| compound | symmetry | method | result |
|---|---|---|---|
| RhMgGe | P4/nmm | r²SCAN | calculated density 6.49 g/cm³; N(E_F) 0.41 per eV per atom |
| rosiaite-type SrSb2O6 | - | HSE06 | calculated direct band gap 5.06 eV |
| KInSn2S6 | C2/m | r²SCAN | V/N 28.3 Å³ per atom |
| YMnPd2Sb2 | P-4m2 | PBE | largest local moment 4.08 μB; volume magnetization μ_0M 0.36 T; modulus of the electron spin polarization P(E_F) 48 %; energy gain of the FM state over the most stable alternative spin configuration 56 meV per magnetic atom |
| MnFeBr4 | P21212 | r²SCAN+U+rVV10 | formation energy from the elements -1.00 eV atom⁻¹ |
| o-Zr3N4 | - | r²SCAN | formation energy from the elements -1.74 eV atom⁻¹ |
| Pt3Ca2Li | R-3m | rev-vdW-DF2 | V/N 18.1 Å³ per atom |
| Cs2SbF5 | Cm | r²SCAN | formation energy from the elements -2.82 eV atom⁻¹ |
| Bi3SnCd2 | C2/m | r²SCAN | magnetic moment 0.00 μB/atom |
| Cs2VO6As | Pmc21 | r²SCAN | calculated density 4.17 g/cm³; formation energy ΔE_cp relative to the most competing phases -11 meV/atom; cohesive energy E_c 4.71 eV atom⁻¹ |
| VGa2La2O7F | P4bm | r²SCAN+U | V/N 14.8 Å³ per atom |
| CuIrS4 | P21/c | r²SCAN+rVV10 | formation energy from the elements -0.36 eV atom⁻¹ |